Within r2SCAN+D3(BJ), a neutral N antisite on the Ga site (site 1 of 3) in Al3 As5 Ga3 N1 (space group Pm, no. 6) (24 atoms per supercell) is found to have a density of states within about 0.4 eV of the Fermi level of 0.073 states/eV per atom.
ordered WS1.5Te0.5 (space group P2/m, no. 10) was studied in HSE06+D3, where its volume equals 19.7 Å³ per atom.
Within DFT-LDA, the (110) surface of W8Ru (space group I4/mmm) (13.3 Å film) is found to have a density of states within about 0.2 eV of the Fermi level of 0.927 states/eV per atom.
Within HISS, the (11-20) surface plane of Cd2 Mg1 Se4 Zn1 (space group P3m1, no. 156) (slab thickness = 6.3 Å) is found to have an electron affinity of 3.46 eV.
A free-standing 2D crystal of F1 Ga1 S1 (space group P3m1, no. 156) (1 layer thick) was studied in SevenNet-l3i5+D3(BJ) (machine-learned potential), where its formation energy equals -1.43 eV per atom.
A neutral Sc vacancy (site 1 of 2) in Sc4GaC2Bi (space group P-6m2) (32-atom cell, from the pure elements) was studied in r2SCAN+SOC, where its formation energy equals 4.74 eV.
Within r2SCAN meta-GGA, the (1 0 0) surface plane of Ag2 Ba1 Ga1 Ge1 (space group P4/nmm, no. 129) (slab thickness = 9.1 Å) is found to have a density of states within about 0.2 eV of the Fermi level of 0.596 states/eV per atom.
Within r2SCAN meta-GGA, the (0 1 0) surface plane of Ag2 Cu3 In1 (space group Cm, no. 8) (slab thickness = 7.6 Å) is found to have a surface energy of 1.08 J/m².
Ir2 Ti3 W1 (space group P4/mmm, no. 123) was studied in PET-OMat-S (machine-learned potential), where its volume equals 15.4 Å³ per atom.
Within N12, Sn substituting for Si (next to 4 Ni and 6 V) in Ni1 Si1 V1 (space group P3m1, no. 156) (substitution level 1/12) (remark: doubtful: it includes the strain energy of another functional's geometry) is found to have a substitution energy of 1.25 eV.
The (11-20) surface of Na2ThF6 (space group P-31m) (11.3 Å film) was studied in HSE06 hybrid DFT, where its surface energy equals 0.47 J/m².
Cu1 Se1 Te1 Ti6 (space group P-6, no. 174) was studied in SevenNet-0 (machine-learned potential), where its formation energy equals -0.48 eV per atom.
Within DFT (PBEsol), a neutral Sb vacancy (site 3 of 3) in In5GaSb6 (space group P1) (36-atom cell) is found to have a computed gap between filled and empty levels of 0.000 eV.
The (100) surface of CoI2O6 (space group P21) (10.8 Å film) was studied in HSE06 hybrid DFT, where its net magnetic moment equals 0.33 μB per atom.
Within DFT (PBEsol), MnFe3Al2B4 (space group Cm) is found to have a density of 5.896 g/cm³, a mean distance to the nearest neighbour of 1.998 Å, a lattice constant a of 5.792 Å, a lattice constant b of 5.657 Å, a lattice constant c of 5.682 Å and a β of the conventional cell of 104.7 °.
Neutral Li in an interstitial position in Cd2 Mg1 Se1 Te2 (space group C2, no. 5) (24 atoms per supercell) was studied in HSE06 hybrid DFT, where its computed widest gap near the Fermi level equals 1.077 eV and its computed gap between filled and empty levels equals 0.000 eV.